We ran r2SCAN+rVV10 on triclinic C13H13BrO4S in P-1 and found that its DOS effective mass md* of the conduction band is 4.6 mₑ, its effective density of states in the conduction band at room temperature is 2.5e+20 cm⁻³, its CB1–CB2 separation is 0.09 eV, its effective mass of holes is 3.9 mₑ, its density of states effective mass of holes is 4.2 mₑ and its NV (300 K) is 2.2e+20 cm⁻³.